Calculations on CaYIn2Te4 in P2/m with r2SCAN+rVV10 yield a Te 5p electron count per atom (filled states) of 4.7 and an occupied Te 5p band center relative to the Fermi level of -2.55 eV.
With r2SCAN+U, we obtain for SrLa₃Mn₃CrO₁₂ in R3 a Cr 3d electron count per atom (filled states) of 4.1, an occupied Cr 3d band center relative to the valence band maximum of -3.02 eV, an O 2p electron count per atom (filled states) of 5.0 and an occupied O 2p band center relative to the valence band maximum of -3.82 eV.
With r²SCAN, we obtain for Ti2NiPt2CuZn2 in P-4m2 a Ti 3d electron count per atom (filled states) of 3.0, an occupied Ti 3d band center relative to the Fermi level of -2.50 eV, a Ni 3d electron count per atom (filled states) of 8.9, an occupied Ni 3d band center relative to the Fermi level of -2.27 eV, a Pt 5d electron count per atom (filled states) of 9.0 and an occupied Pt 5d band center relative to the Fermi level of -4.19 eV.
Calculations on La₅Pb₃S in P6₃/mcm with r²SCAN yield a Pb 6p electron count per atom (filled states) of 3.0, an occupied Pb 6p band center relative to the Fermi level of -1.51 eV, a S 3p electron count per atom (filled states) of 4.5 and an occupied S 3p band center relative to the Fermi level of -4.42 eV.
Calculations on Sr₂GaSn₆ in Amm2 with r²SCAN yield a Sn 5p electron count per atom (filled states) of 2.8 and an occupied Sn 5p band center relative to the Fermi level of -2.63 eV.
Calculations on Ba₂Sc₃Sn₄ in P2₁/c with r²SCAN yield a Ba 5p electron count per atom (filled states) of 6.0, an occupied Ba 5p band center relative to the Fermi level of -13.68 eV, a Sc 3d electron count per atom (filled states) of 1.7, an occupied Sc 3d band center relative to the Fermi level of -1.45 eV, a Sn 5s electron count per atom (filled states) of 1.5 and an occupied Sn 5s band center relative to the Fermi level of -7.25 eV.
Calculations on RbZnBP₂O₈ in P1̄ with r²SCAN yield a P 3p electron count per atom (filled states) of 1.1, an occupied P 3p band center relative to the valence band maximum of -5.28 eV, an O 2p electron count per atom (filled states) of 5.1 and an occupied O 2p band center relative to the valence band maximum of -2.86 eV.
With r²SCAN, we obtain for Zn₃SeS₂ in Cc a Zn 3d electron count per atom (filled states) of 10, an occupied Zn 3d band center relative to the valence band maximum of -6.26 eV, a Se 4p electron count per atom (filled states) of 5.2, an occupied Se 4p band center relative to the valence band maximum of -2.25 eV, a S 3p electron count per atom (filled states) of 5.2 and an occupied S 3p band center relative to the valence band maximum of -2.79 eV.
Calculations on K₃(CO₃)F in R3̄c with r²SCAN yield a K 3p electron count per atom (filled states) of 6.0, an occupied K 3p band center relative to the valence band maximum of -12.19 eV, a C 2p electron count per atom (filled states) of 1.4, an occupied C 2p band center relative to the valence band maximum of -5.66 eV, an O 2p electron count per atom (filled states) of 4.9 and an occupied O 2p band center relative to the valence band maximum of -2.76 eV.
With r²SCAN, we obtain for Cs2PtHgH6 in P-3m1 a H 1s electron count per atom (filled states) of 1.3 and an occupied H 1s band center relative to the valence band maximum of -1.79 eV.
With r²SCAN, we obtain for Mg₂Rh₃Ge₂ in R3m a Rh 4d electron count per atom (filled states) of 8.6, an occupied Rh 4d band center relative to the Fermi level of -2.54 eV, a Ge 4s electron count per atom (filled states) of 1.5, an occupied Ge 4s band center relative to the Fermi level of -9.23 eV, a Ge 4p electron count per atom (filled states) of 3.1 and an occupied Ge 4p band center relative to the Fermi level of -3.68 eV.
Calculations on Ca₃Zn₄ in Cmcm with r²SCAN yield a Zn 3d electron count per atom (filled states) of 10 and an occupied Zn 3d band center relative to the Fermi level of -7.32 eV.